First-principles data

Q: What does DFT-r2SCAN give for the (114) surface of ZnBeS2 (P-4m2)?
A: The E_vac − E_VBM is 6.47 eV.